Simulation summary

We ran GGA-PBEsol on vanadium on a lattice site in cubic silver [Fm-3m] and found that its V defect site moment along the supercell's total magnetic moment is 2.58 μ_B.